formula & space group & theory & density of states within about 0.4 eV of the Fermi level [states/eV per atom] \\
\hline
HfZr2Pt2NiAl3 & Amm2 & MGGAC & 0.355 \\